DFT results

When an In atom (bonded to 6 O; 3.02 Å from the defect) at interstitial H (charge -1; as a hydroxyl; nearest metals Zn at 2.3 Å, In at 2.5 Å, In at 2.6 Å, In at 3.0 Å and Ga at 3.5 Å) in reduced-density amorphous InGaZnO<sub>4</sub> (ρ = 5.53 g cm⁻³) is calculated with r2SCAN meta-GGA (remark: such values missed their lab check, which had only other elements; a learned potential made the glass; metals trap two of the electrons, and in HSE06 such forms are almost never as stable as charge +1; includes a lasting rearrangement of the glass), the ¹¹⁵In NQCC (C_Q) is 142 MHz and the η<sub>Q</sub> is 0.84.